{"compound": "Cu3PtZn6", "space_group": "P2_1/m", "method": "r²SCAN", "density of states at the Fermi level with spin-orbit coupling [per eV per atom]": 0.25, "cohesive energy including spin-orbit coupling [eV/atom]": 2.75}
{"compound": "In2Mg8Pd", "space_group": "I4/mmm", "method": "r²SCAN", "interband ε2 at 0.5 eV": 87, "interband ε2 at 0.75 eV": 60, "interband ε2 at 1 eV": 51, "interband ε2 at 1.25 eV": 55, "interband ε2 at 1.5 eV": 50, "interband ε2 at 2 eV": 26}
{"compound": "La3AlVS7", "space_group": "P63", "method": "r²SCAN", "average Bader charge of La [e]": 1.95, "average Bader charge of Al [e]": 2.35, "average Bader charge of V [e]": 1.29, "average Bader charge of S [e]": -1.36}
{"compound": "C28H24CoN4O10", "space_group": "P-1", "method": "r²SCAN+rVV10 shifted to the HSE06 gap", "calculated absorption threshold measured from the band-gap energy [eV]": 0.08, "photon energy at which the direct absorption coefficient reaches 10 μm⁻¹ [eV]": 3.38, "α_dir(589 nm) [per μm]": 0.00, "maximum theoretical PV efficiency for a 0.5-micrometer-thick absorber (direct absorption only) [%]": 4.6}